DFT results

B1 lanthanum monotelluride
functional: r²SCAN+rVV10
formation enthalpy: -1.84 eV atom⁻¹
experiment: formation enthalpy -279.2 kJ/mol (298 K, Knudsen effusion mass spectrometry)